LDA predicts that SnSi₂Ge₃ (space group Imm2) has a lowest optical phonon at the zone centre (negative if imaginary) of 62.53 cm⁻¹.

PET-OMat-S (machine-learned potential) predicts that YCoTeSe (space group P3m1) (remark: doubtful: it relaxed to a cell whose proportions differ from the given one's by over 8%) has a lowest optical phonon at the zone centre (negative if imaginary) of 66.69 cm⁻¹.

SevenNet-l3i5 (machine-learned potential) predicts that Ga₄P₃As (space group P4̄m2) ((001) in-plane biaxial strain of -1.6%) has a lowest optical phonon at the zone centre (negative if imaginary) of 73.91 cm⁻¹.

PBE gives SnSi₉ (space group I4̄m2) a lowest optical phonon at the zone centre (negative if imaginary) of 71.02 cm⁻¹.

PET-OMAD-S (machine-learned potential) predicts that HgIn (space group R3̄m) ((0001) in-plane biaxial strain of +1.2%) has a lowest optical phonon at the zone centre (negative if imaginary) of 70.97 cm⁻¹.

EAM (force field) predicts that NiAgCo2 (space group P4mm) has a lowest optical phonon at the zone centre (negative if imaginary) of 97.81 cm⁻¹.

PET-OMAD-S (machine-learned potential) predicts that Ta₃VO₁₀ (space group Amm2) has a lowest optical phonon at the zone centre (negative if imaginary) of -105.0 cm⁻¹.

PET-MAD-S 1.6 (machine-learned potential) predicts that InBN₂ (space group P4̄m2) (+1.5% uniaxial deformation along [110], cell otherwise fixed) has a lowest optical phonon at the zone centre (negative if imaginary) of 241.4 cm⁻¹.

PBEsol predicts that In₂GaAlO₆ (space group P6̄m2) has a lowest optical phonon at the zone centre (negative if imaginary) of 87.41 cm⁻¹.

PBEsol predicts that CdZnTe₂ (space group P3m1) (at 3 GPa) has a lowest optical phonon at the zone centre (negative if imaginary) of 26.37 cm⁻¹.

SevenNet-l3i5 (machine-learned potential) gives Pb₃MgNb₂O₉ (space group P3̄m1) a lowest optical phonon at the zone centre (negative if imaginary) of -92.79 cm⁻¹.

PBEsol gives 2H-CuGaO₂ (space group P6₃/mmc) ((0001) in-plane biaxial strain of +2%) a lowest optical phonon at the zone centre (negative if imaginary) of 51.29 cm⁻¹.

EAM (force field) predicts that Ti₃Ni₂Al₄ (space group C222) (remark: doubtful: it relaxed to a cell whose proportions differ from the given one's by over 8%) has a lowest optical phonon at the zone centre (negative if imaginary) of -59.75 cm⁻¹.

MACE-MPA-0 (machine-learned potential) gives NbTa2Si6 (space group C222) a lowest optical phonon at the zone centre (negative if imaginary) of 123.8 cm⁻¹.

PET-MAD-S 1.6 (machine-learned potential) gives TiWO₅ (space group Amm2) a lowest optical phonon at the zone centre (negative if imaginary) of -386.3 cm⁻¹.

SevenNet-l3i5 (machine-learned potential) predicts that FeCoNi (space group Imm2) has a lowest optical phonon at the zone centre (negative if imaginary) of 168.1 cm⁻¹.